First-principles data

TPSS predicts that Hf4W2Al5Sn (space group P2/m) (far pair) has a DOS near E$_{F}$ (about ±0.4 eV) of 0.615 states/eV per atom.
PBEsol gives the (110) tetragonal Ir$_{3}$CuAl$_{4}$ surface (space group P4/mmm, no. 123) (film thickness 4.2 Å) (remark: doubtful) a DOS near E$_{F}$ (about ±0.2 eV) of 0.543 states/eV per atom.
PBEsol gives the (001) tetragonal CaNi$_{4}$Ge$_{6}$ surface (space group I$\bar{4}$2m, no. 121) (film thickness 8.7 Å) a γ$_{surf}$ of 0.83 J/m^2.
HISS predicts that a $\mathrm{Si_{Ga}}$ center in triclinic Ba$_{2}$Mg$_{2}$Ga (space group P$\bar{1}$, no. 2) (1 in every 6 substituted) has a DOS near E$_{F}$ (about ±0.4 eV) of 0.490 states/eV per atom.
HSE06 predicts that a $\mathrm{S_{Cl}}$ center (1-fold site) in monoclinic Rb$_{2}$PdHg$_{2}$Cl$_{8}$ (space group C2/m, no. 12) (1 in every 16 substituted) has a lattice parameter along the a axis of 11.85 Å, a b-axis length of 7.057 Å, a unit-cell edge length c of 10.19 Å, an average distance from the dopant site to its nearest neighbor of 2.305 Å and a relative variation of the volume per atom of 0.285 %.
r²SCAN gives a $\mathrm{Pd_{Rh}}$ center (site 3 of 3) in tetragonal ordered W$_{0.2}$Mo$_{0.8}$Rh (space group P4/mmm, no. 123) (doped with 10% palladium) a DOS near E$_{F}$ (about ±0.4 eV) of 0.609 states/eV per atom.
PET-OMat-S (machine-learned potential) gives the (10$\bar{1}$0) rhombohedral Sc$_{4}$PdNi$_{2}$Zn surface (space group R$\bar{3}$m, no. 166) (film thickness 6.5 Å) a γ$_{surf}$ of 1.31 J/m^2.
PBEsol predicts that a $\mathrm{Cd_{Ni}}$ center in rhombohedral InNiO$_{3}$ (space group R3c, no. 161) (1 in every 8 substituted) has a largest on-site spin moment of 1.210 μB.